DFT results

## RuCp2 adsorbed on AlN(0001), with NH2 on three in four of the top Al atoms and NH3 on the rest, molecular adsorption, coverage 1.00 nm⁻²
r2SCAN+rVV10 results
remark: not checked against measurements; the slab has an unscreened polarization field
electronic adsorption energy ΔE<sub>ads</sub>, exothermic negative: -0.52 eV

## Al(N(CH3)2)3 adsorbed on Al/Rh-terminated RhAl(110) precovered with 12.4 F per nm², cell cross-section 1.77 nm^2
RPBE//rev-vdW-DF2 results
remark: the same calculation in rev-vdW-DF2 missed its lab check on clean surfaces; the surface itself rearranges; the layer rearranges into a higher form than its reference, and a lower one may exist; an adsorbed state may be short-lived; the layer has a lower arrangement that the search missed; may include a further rebuilding of the surface
adsorbate binding energy (negative = attractive): -0.37 eV

## CH<sub>3</sub> on N-terminated ε-TaN(10-11)
rev-vdW-DF2 results
remark: this method missed its lab check
adsorbate binding energy (negative = attractive): -2.75 eV
E<sub>f</sub> (vs. CH<sub>4</sub>(g), H<sub>2</sub>(g)): -0.29 eV

## CH3 adsorbed on Cu(111)
r2SCAN+rVV10//rev-vdW-DF2 results
remark: the same calculation in rev-vdW-DF2 missed its lab check
adsorbate binding energy (negative = attractive): -1.70 eV
E<sub>f</sub> (vs. CH<sub>4</sub>(g), H<sub>2</sub>(g)): 0.65 eV

## atomic Cl adsorbed on Si-terminated CoSi2(111) precovered with 8.1 Cl per nm², cell cross-section 1.12 nm^2
rev-vdW-DF2 results
remark: this method missed its lab check on clean surfaces; the surface itself rearranges
adsorbate binding energy (negative = attractive): -1.74 eV
adsorption energy penalty vs. the clean surface (positive = weaker binding): 1.49 eV

## Al(acac)I2 adsorbed on Al/Sc-terminated Al3Sc(111), acac: acetylacetonate
rev-vdW-DF2 results
remark: this method missed its lab check
adsorbate binding energy (negative = attractive): -2.33 eV
ΔE<sub>f</sub> (vs. Al(s), CH<sub>4</sub>(g), H<sub>2</sub>O(g), HI(g), H<sub>2</sub>(g)): -0.91 eV

## SiI3N(C(CH3)(NCH3))(CH3) adsorbed on Si-terminated NiSi2(111)
RPBE//rev-vdW-DF2 results
remark: the same calculation in rev-vdW-DF2 missed its lab check; a lower, chelated state may have been missed
adsorbate binding energy (negative = attractive): 1.06 eV
formation energy with gas-phase CH<sub>4</sub>, NH<sub>3</sub>, SiH<sub>4</sub>, HI and H<sub>2</sub> molecules as reference: 4.36 eV

## adsorbed HCl on rutile TiO<sub>2</sub>(110) after chlorination to 2.6 terminal plus 2.6 bridging Cl per nm², molecular adsorption, coverage 0.87 nm⁻²
RPA+rSE@PBEsol//r2SCAN+rVV10 results
remark: not checked against measurements; depends on the slab's thickness
electronic adsorption energy ΔE<sub>ads</sub>, exothermic negative: -0.69 eV